Computed values

Q: What does RPBE give for a (0 0 1)-oriented YOs2B2 surface (I4/mmm) (remark: on (001), nearest to B)?
A: The DFT-RPBE N2 dissociation barrier relative to the adsorbed molecule is 2.03 eV, the RPBE activation energy for N2 dissociation from the gas phase is 1.62 eV and the N2 dissociation TS energy (RPBE) is 1.62 eV.

Task: estimate the DFT (r2SCAN) result for ordered Hf1.5Zr0.5N (C2/m).
Answer: bulk modulus B 179 GPa